Simulation summary

[r²SCAN] GaAl3N4 (#215), (210) slab, outermost layer a half layer of Al, subsurface a half layer of N, Al (out of GaAl) and 2 N, from the bulk band edges: conduction band minimum below the vacuum level = 1.0 eV
[r²SCAN] Heusler ScCu2In (#225), (111) slab, outermost layer a half layer of Cu, subsurface Sc and, on the other side, outermost layer a half layer of Cu, subsurface In: surface energy averaged over both terminations = 1.60 J/m^2, mean direction-averaged surface stress (tensile positive) = 1.6 N/m
[HSE] HgZnTe2 (#115), tellurium on the mercury site: (+/2+) thermodynamic transition level above the valence band edge = 0.09 eV, (+/2+) thermodynamic transition level below the conduction band edge = 0.88 eV, (0/+) thermodynamic transition level above the valence band edge = 0.22 eV, (0/+) thermodynamic transition level below the conduction band edge = 0.74 eV
[DD-RSH-CAM] ZnInGaO4 (#160), fluorine interstitial (remark: further charges may be stable): (0/+) thermodynamic transition level above the valence band edge = 1.76 eV, (0/+) thermodynamic transition level below the conduction band edge = 2.71 eV, (-/0) thermodynamic transition level above the valence band edge = 2.32 eV, (-/0) thermodynamic transition level below the conduction band edge = 2.15 eV
[r²SCAN with HSE06 band edges] BaB2Se6 (#64), oxygen substitutional on selenium, Wyckoff site 8f, x = 0, y = 0.1, z = 0.36, optimal growth conditions for forming this defect (remark: further charges may be stable): formation energy E_f of the defect with charge 0 for a Fermi level at the top of the valence band = 0.88 eV
[r²SCAN with HSE06 band edges] MgSO4 (Cmcm), Li on Mg's site (remark: further charges may be stable): free-to-bound emission linewidth at 300 K (electron capture in charge state 0) = 0.98 eV
[r²SCAN] Si2N2O (#36), Pt_i migration, orthorhombic, net charge 0: Em along [0 0 1] = 0.77 eV, upper-bound migration barrier for 2D percolation within the (1 0 0) plane = 3.48 eV
[r²SCAN with HSE06 band edges] La4Al2O9 (#14), magnesium substitutional on aluminum, Wyck. 4e, frac. coords 0.15 0.19 0.62, defect's lowest-energy growth limit (remark: further charges may be stable): formation energy E_f of the defect with charge +1 for a Fermi level at the top of the valence band = 1.70 eV, formation energy E_f of the defect with charge 0 for a Fermi level at the top of the valence band = 1.64 eV, formation energy E_f of the defect with charge -1 for a Fermi level at the top of the valence band = 2.84 eV
[r²SCAN with HSE06 band edges] TiFeRuSi (#216), boron substitutional on silicon, in the growth limit that most favours this defect: defect formation energy with EF halfway between the VBM and CBM = 2.26 eV
[HSE] Sb2Te2S (#62), (110) slab, outermost layer Te, subsurface Te, Sb and Sb, from the bulk band edges: ionisation energy = 5.1 eV
[r²SCAN+rVV10 with HSE06 band edges] BiIn2GaS6 (#11), vacant gallium site (remark: further charges may be stable): emission FWHM at 300 K for hole capture in charge state -3 = 0.33 eV
[r²SCAN+U] KNiPO4·H2O (Pmn21), (100) surface, ending in O over H: outward relaxation of surface O atoms relative to the slab center = -0.16 Å
[r²SCAN] beta-Pt2Si, (10-10) slab, outermost layer Pt, subsurface Si: direction-averaged surface stress (tensile positive) = 2.4 N/m
[r²SCAN with HSE06 band edges] ZnAs2 (#96), vacant arsenic site, 8b position, fractional coordinates 0.0, 0.98, 0.87: 0–0 transition energy for hole capture starting from charge state -1 = 0.96 eV, relaxation energy for hole capture in charge state -1 = 0.30 eV, mean phonon energy ħω for hole capture at q = -1 = 12 meV, Huang–Rhys factor S (lower bound, hole capture, q = -1) = 26.2, classical hole capture barrier (q = -1) = 0.35 eV, PL band maximum ħω_max for radiative capture of a VBM hole in charge state -1 = 0.66 eV
[HSE] Ca2BN2F (#62), (210) slab, outermost layer N, subsurface F, from the bulk band edges: ionisation energy = 5.0 eV
[r²SCAN with HSE06 band edges] Ga2AlN3 (#44), hydrogen interstitial, in the growth limit that most favours this defect: formation energy E_f of the defect with charge +1 for a Fermi level at the top of the valence band = 0.04 eV, formation energy E_f of the defect with charge 0 for a Fermi level at the top of the valence band = 3.68 eV, formation energy E_f of the defect with charge -1 for a Fermi level at the top of the valence band = 5.62 eV